Fe5Al6 (I4/mmm), double counting: fixed, bands: r2scan, kelvin: 600 by r2SCAN+DMFT at 600 K with a fixed double counting (remark: with mostly assumed scattering) -> κ_e (DMFT, 600 K) 22.06 W/mK